Calculated properties

We ran vdW-DF2 on the La-Au-In compound La3AuIn2 (space group P4/mmm, tetragonal) and found that its formation energy from the elements is -0.62 eV per atom. We ran r2SCAN+rVV10 on the La-Bi compound La2Bi (space group I4/mmm, tetragonal) (remark: doubtful: it includes the strain energy of another functional's geometry) and found that its formation energy from the elements is -0.93 eV per atom. When indium gallium aluminum nitride (InGaAlN3) (space group P3m1, trigonal) is calculated with r²SCAN, the formation energy from the elements is -0.69 eV per atom. When SnGe3Pb6 (space group I-4m2) is calculated with PBEsol, the formation energy from the elements is 0.28 eV per atom. We ran HSE06 on SrAl2Si2O8 (space group P-3) and found that its formation energy from the elements is -3.14 eV per atom. We ran MACE-MPA-0 (machine-learned potential) on Ca3SbCl3 (space group Pm-3m, cubic) and found that its formation energy from the elements is -1.94 eV per atom. When ordered Hg0.5Cd0.5SnSb2 (space group I-4, tetragonal) is calculated with PBEsol, the formation energy from the elements is 0.03 eV per atom. When ordered Mg0.2Cd0.8Se0.4Te0.6 (space group R3m, rhombohedral) is calculated with HSE06, the formation energy from the elements is -0.74 eV per atom. When wolframite-type ScNbO4 (space group P2/c) is calculated with vdW-DF2, the formation energy from the elements is -3.50 eV per atom. When thallium vanadium selenide (Tl3VSe4) (space group I-43m, cubic) is calculated with rVV10, the formation energy from the elements is -0.53 eV per atom. We ran WC on La2N (space group P-3m1) and found that its formation energy from the elements is -0.93 eV per atom. When Mo4Rh3Pt (space group Fmm2) is calculated with LAK (remark: doubtful: it includes the strain energy of another functional's geometry), the formation energy from the elements is -0.18 eV per atom. When In2Ga4P3Bi3 (space group P3m1, trigonal) is calculated with PBEsol, the formation energy from the elements is -0.02 eV per atom. When Nb3Ru (space group Pm-3n) is calculated with revTPSS (remark: doubtful: it includes the strain energy of another functional's geometry), the formation energy from the elements is -0.16 eV per atom. We ran r2SCAN+SOC on Y4SbS3 (space group I4/mmm, tetragonal) and found that its formation energy from the elements is -2.00 eV per atom. We ran PBEsol on Ni3AuIn4 (space group Im-3m) and found that its formation energy from the elements is -0.05 eV per atom. We ran r²SCAN on CaSiN2 (space group I-42d, tetragonal) and found that its formation energy from the elements is -1.43 eV per atom. When Au2Bi2O2SSe (space group P4mm, tetragonal) is calculated with r2SCAN+D3(BJ), the formation energy from the elements is -0.60 eV per atom. When the Ca-Cu-Al compound CaCu2Al (space group P6_3/mmc, hexagonal) is calculated with PET-OMat-S (machine-learned potential), the formation energy from the elements is -0.26 eV per atom. In the lab, HgO (red, Pnma) shows a formation enthalpy of -90.8 kJ/mol (298.15 K). When HgO (space group R3m) is calculated with PBEsol, the formation energy from the elements is -0.23 eV per atom. We ran PET-MAD-S 1.6 (machine-learned potential) on LiAgGa2Se3Te (space group P1, triclinic) and found that its formation energy from the elements is -0.74 eV per atom. We ran PBEsol on manganese rhodium silicide (MnRh2Si) (space group Fm-3m, cubic) and found that its formation energy from the elements is -0.57 eV per atom. When LaPtIn3 (space group I4mm) is calculated with r2SCAN+D3(BJ)-ATM+SOC, the formation energy from the elements is -0.74 eV per atom. We ran r2SCAN+rVV10 on ordered Cd1.5Hg0.5BeTe3 (space group P3m1, trigonal) and found that its formation energy from the elements is -0.35 eV per atom.